First-principles data

tetragonal ThCuPO [P4/nmm] by r2SCAN+rVV10 => formation energy -2.2 eV atom⁻¹
hexagonal KBaP [P6$_3$/mmc] by perturbation theory for the dielectric response (r2SCAN) => electronic dielectric constant used for the polaron calculation 6.80
rhombohedral KIO3 [R3m] by DFT-r2SCAN => ε$_{elec}$ from r2SCAN 3.41
rhombohedral K$_2$Hg(SO$_3$)$_2$ [R-3m] by DFT-r2SCAN => cell volume per atom 23 Å^3/atom